Calculations on Ir_Ga in ordered Ga₀.₈₇₅Al₀.₁₂₅As (F4̄3m) (an ordered alloy, on the 4a site with 4 As neighbours at a mean 2.46 Å) with DD-RSH-CAM yield a nearest-neighbor Ir-As distance (charge state +2) of 2.35 Å, an off-center distance of the Ir dopant, charge state +2 of 0.06 Å, a nearest-neighbor Ir-As distance (charge state +1) of 2.36 Å, an off-center distance of the Ir dopant, charge state +1 of 0.01 Å, a nearest-neighbor Ir-As distance (charge state 0) of 2.35 Å and an off-center distance of the Ir dopant, charge state 0 of 0.17 Å.